Simulation summary

Crystal & System & Method & Remark & Result \\
\hline
reaction RuH2(PF3)3* → RuH2(PF3)2* + PF3* on Ru/Si-terminated CsCl-type RuSi(110) & - & rev-vdW-DF2 & this method puts whole depositions too far uphill & energy of reaction with all species adsorbed separately -0.47 eV \\
surface step NH3* + Br* → NH2* + HBr* on the (111) face of molybdenum & - & r2SCAN+rVV10//rev-vdW-DF2 & not checked against measurements & energy of reaction with all species adsorbed separately 1.98 eV \\
clean GaAs(001)-(2×4)β2 & reaction GaCl3(g) → GaCl2* + Cl* (dissociative adsorption; GaCl2 goes to the Ga atom and Cl to the As atom) at a threefold atom at the trench's edge and the dimer atom that it bears (bare Ga and bare As), 2.55 nm² simulation cell & ωB97M-V//r2SCAN+rVV10 & not checked against measurements; one fragment hasn't reached its own site; other bonds change too & energy of reaction, from isolated reactants to product 0.22 eV \\
SiF2N(CH3)2(a) → SiFN(CH3)2(a) + F(a) on the Si-terminated (110) face of Mo3Si & - & rev-vdW-DF2 & not checked against measurements & energy of reaction with all species adsorbed separately 0.44 eV \\
clean (110) facet of W & reaction ZrCp(NMe2)3 → Zr(C5H5)(NMe2)2* + NMe2* (ZrCp(NMe2)3 = (cyclopentadienyl)tris(dimethylamido)zirconium), 1.13 nm² periodic slab model & r2SCAN+rVV10 & not checked against measurements & adsorbed-product state energy with respect to the isolated reactants (with annealing of the surface) -4.48 eV \\
reaction Al(CH3)2* + IrF6* → Al(CH3)2F* + IrF5* on the Al/Ir-terminated IrAl(110) surface & - & RPBE//rev-vdW-DF2 & this method puts whole depositions too far uphill; the surface itself rearranges & energy of reaction with all species adsorbed separately -3.20 eV \\
glassy Ta3N5 & reaction Ta-N + HF → Ta-F + H-N of one molecule with one Ta-N bond, for one representative 2.07 Å Ta–N bond, attacked Ta coordinated by 5 N, leaving N by 3 Ta, at 103° and 121° to the breaking bond & rev-vdW-DF2 on r2SCAN+rVV10 geometries & the same calculation in r2SCAN+rVV10 missed its lab check on reaction energies; a learned potential made the glass; other bonds change too; the search is unsure in glasses with a metal; the molecule splits at another bond first; the attacked bond doesn't fully break & ΔEr with respect to the isolated gas molecule and the empty glass host (exothermic if < 0) -0.52 eV \\
the reaction Al(EtCp)I2* → Al(EtCp)I* + I* on Al/Co-terminated CoAl(110) & - & rev-vdW-DF2 & this method puts whole depositions too far uphill; a bond is so stretched that an adsorbate may be little more than its pieces & energy of reaction with all species adsorbed separately -0.09 eV \\
dissociation of adsorbed SiH2SiH2 into 2 adsorbed SiH2 on the Si-terminated tetragonal WSi2(112) surface & - & RPBE//rev-vdW-DF2 & not checked against measurements & energy of reaction with all species adsorbed separately 0.09 eV \\
amorphous Al2O3 with 7.2 OH per nm² & reaction O-H* + hexyne → O-(hexyne·H)* (hexyne = 3-hexyne), 1.11 nm² cell & optB88-vdW//r2SCAN+rVV10 & not checked against measurements; includes a surface proton's move; one patch of a glass that a learned potential made; the slab has a lower form & adsorbed-product state energy with respect to the isolated reactants (with annealing of the surface) -0.74 eV \\
amorphous SiO2 with one OH group to six Si (modelled as Si36O75H6) & reaction Si-O + H2O → Si-OH + H-O of one molecule with one Si-O bond, at one 1.64 Å bond picked for a low transition state, with the attacked Si bonded to 4 O, and the leaving O to 2 Si at an angle of 120° to the bond & r2SCAN+rVV10 & this method missed its lab check on reaction energies; the glass is a bond-switching model & ΔEr with respect to the isolated gas molecule and the empty glass host (exothermic if < 0) -0.50 eV \\
amorphous HfO2 with 6.7 OH per nm² & reaction [C4H9S]* + Hf(OtBu)4 → OtBu* + [C4H9S]Hf(OtBu)3 (Hf(OtBu)4 = tetrakis(tert-butoxo)hafnium) at a full inhibitor layer of butanethiol (bound by BuSH + OH* → C4H9S* + H2O; 3.3 per nm²), less one molecule per cell,, 1.19 nm² cell & rev-vdW-DF2//r2SCAN+rVV10 & not checked against measurements; one patch of a glass that a learned potential made & reaction energy from the separated reactants to the separated products 1.13 eV \\
formation of AlCl* and N(CH3)2* from Al(N(CH3)2)Cl* on the Al3Ta(110) surface terminated by aluminum & - & optB88-vdW//rev-vdW-DF2 & this method puts whole depositions too far uphill & energy of reaction with all species adsorbed separately 0.66 eV \\
O-terminated TiN(111) with 1 ML O on the sites of the next N layer and H on 1/3 of the O atoms & reaction O-H* + HfCpCl3 → O-HfCl3* + CpH (HfCpCl3 = trichloro(cyclopentadienyl)hafnium), 0.93 nm² periodic slab model & rev-vdW-DF2//r2SCAN+rVV10 & not checked against measurements & E(adsorbed products) − E(separated reactants) -1.33 eV; reaction energy from the separated reactants to the separated products -0.98 eV; byproduct desorption energy, E_des 0.35 eV \\
reaction Al(N(CH3)2)2* → Al(N(CH3)2)* + N(CH3)2* on Al-terminated Al3Ti(110) & - & r2SCAN+rVV10//rev-vdW-DF2 & this method puts whole depositions too far uphill & energy of reaction with all species adsorbed separately 0.65 eV \\
bare NiSi(010) surface, indexed in Pnma with b as the shortest axis & reaction MoOCl4 → MoOCl3* + Cl*, 1.13 nm² periodic slab model & rev-vdW-DF2//r2SCAN+rVV10 & not checked against measurements; a structure isn't fully relaxed; the slab has a lower form & adsorbed-product state energy with respect to the isolated reactants (with annealing of the surface) -4.08 eV \\